Simulation summary

At the PBEsol level, cubic LaAlO3 in Pm-3m shows a conduction-band effective mass of 0.53 m0.
At the PET-OMat-S (machine-learned potential) level, Ge3Si3N8 in R3, #146 shows a ΔH_f of -0.54 eV per atom.